vdW-DF3-opt1 run on tetragonal ordered SrRhGe0.5Si0.5 in P4mm, no. 99, -2% biaxial strain in the (001) plane (remark: doubtful) finished: E(ε) − E(0) = 7.203 meV atom⁻¹
BEEF-vdW run on rhombohedral ordered Hg0.2Zn0.8S0.4Te0.6 in R3m, no. 160, +1% biaxial strain in the (0001) plane, other dimensions held finished: E(ε) − E(0) = 1.350 meV atom⁻¹, average of the two in-plane principal stresses (tension taken as positive) = 0.913 GPa
GGA-PBEsol run on orthorhombic ordered Sn0.4Ge0.6Se0.4Te0.6 in Imm2, no. 44, +3% uniaxial strain along [001], other dimensions held finished: E(ε) − E(0) = 3.953 meV atom⁻¹, uniaxial stress (tension positive) = 1.520 GPa
PET-MAD-S 1.6 (machine-learned potential) run on tetragonal Y4Ag3Zn in P4/mmm, no. 123, +1% biaxial strain in the (001) plane finished: E(ε) − E(0) = 1.393 meV atom⁻¹, average of the two in-plane principal stresses (tension taken as positive) = 0.938 GPa
MACE-MPA-0 (machine-learned potential) run on Sr2Bi2O2Se3 in C2/m, +3% biaxial strain in the (001) plane finished: E(ε) − E(0) = 11.76 meV atom⁻¹, average of the two in-plane principal stresses (tension taken as positive) = 2.214 GPa
PET-MAD-S 1.6 (machine-learned potential) run on Pb5Ge2Sn3 in Imm2, -1% biaxial strain in the (010) plane finished: E(ε) − E(0) = 1.481 meV atom⁻¹, average of the two in-plane principal stresses (tension taken as positive) = -0.676 GPa
GGA-PBEsol run on rhombohedral Na2ScInCl6 in R3, no. 146, +2.25% uniaxial strain along [1-100] finished: E(ε) − E(0) = 0.581 meV atom⁻¹, uniaxial stress (tension positive) = 0.363 GPa
PET-OMAD-S (machine-learned potential) run on tetragonal Cu4AgAl5 in P4/mmm, no. 123, -2.4% uniaxial strain along [110] finished: E(ε) − E(0) = 2.614 meV atom⁻¹, uniaxial stress (tension positive) = -2.766 GPa
SevenNet-l3i5 (machine-learned potential) run on tetragonal Ta2Ni3 in P4/nmm, no. 129, +1% biaxial strain in the (001) plane, other dimensions held finished: E(ε) − E(0) = 3.622 meV atom⁻¹, average of the two in-plane principal stresses (tension taken as positive) = 4.167 GPa
PET-OMAD-S+D3(BJ) (machine-learned potential) run on 3R-molybdenum disulphide in R3m, no. 160, +4.5% shear strain between [1-100] and [0001] finished: E(ε) − E(0) = 3.468 meV atom⁻¹, shearing stress (τ) = 1.634 GPa
GGA-PBEsol run on Ag2ZnSnSTe3 in Cm, -1% biaxial strain in the (001) plane finished: E(ε) − E(0) = 0.863 meV atom⁻¹, average of the two in-plane principal stresses (tension taken as positive) = -0.466 GPa
PET-OMAD-S (machine-learned potential) run on cubic Au12Zn3Cu in Im-3m, no. 229, +2.4% biaxial strain in the (001) plane, other dimensions held finished: E(ε) − E(0) = 17.00 meV atom⁻¹, average of the two in-plane principal stresses (tension taken as positive) = 6.647 GPa